Calculated properties

[r2SCAN] PPd₅Sb (space group P4/mmm): mean interband ε2 from 800 to 2500 nm = 25
[r²SCAN+rVV10] C₁₄H₈Li₂O₄ (space group P2₁/c): elastic constant (C46) = -1.3 GPa